Simulation summary

RbCr2F7 in P2/m, no. 10 | PBE+U | maximum atom-resolved spin moment: 2.900 μ_B